Simulation summary

compound, space group, system, functional, remark, result
Ba2TiRuO6, P4/mmm, +1% biaxial strain in the (100) plane, GGA-PBE, doubtful, magnetic moment per atom 0.07 Bohr magnetons per atom
LiNaO₂, P6₃/mmc, -, optB86b-vdW, -, CBM effective mass 1.24 mₑ
Co₃Ir₄Ru, P2, applied [001]–[010] shear of +4.5%, PET-OMat-S (machine-learned potential), -, strain energy per atom 14.09 meV per atom; shearing stress (τ) 7.582 GPa
Al₂LuScO₆, P-3m1, -, GGA-PBE, -, directional harmonic mean hole mass ⟨1/m_h*⟩⁻¹ 1.146 mₑ
NbWTe4, -, sheet, GGA-PBE, -, heat of formation -0.20 eV/atom
GaTlPAs, Pmm2, "under biaxial strain of +1.5% in the (001) plane, other dimensions fixed", MACE-MPA-0 (machine-learned potential), -, strain energy per atom 4.104 meV per atom; mean in-plane stress σ_∥ (positive = tensile) 1.643 GPa
Li2SnF6, P-31m, -, GGA-PBEsol, without LO-TO splitting, highest-frequency Γ mode without LO–TO splitting 551 cm⁻¹
PtCoFe₂B₂, Cm, -, SevenNet-0 (machine-learned potential), -, V/N 10.0 Å3/atom
Na₂CO₃, C2/m, uniaxial [001] strain of +3%, mBJ, doubtful, directional harmonic mean hole mass ⟨1/m_h*⟩⁻¹ 4.029 mₑ
InGaO3, Cm, -, GGA-PBE, -, CBM effective mass 0.18 mₑ
GaInN₂, Cm, -, GGA-PBEsol, -, V/N 13.3 Å3/atom
NbAlC₂, P3m1, -, PET-OMat-S (machine-learned potential), -, heat of formation 0.09 eV/atom